First-principles data

Calculations on zinc blende CoN with r2SCAN yield a maximum local moment m_max of 0.65 μ_B, a saturation magnetisation μ_0M_s of 0.424 T, a magnitude of the spin polarisation of the Fermi-level density of states of 45 % and an energy of the lowest non-ferromagnetic order relative to the ferromagnetic state of 11 meV per magnetic atom.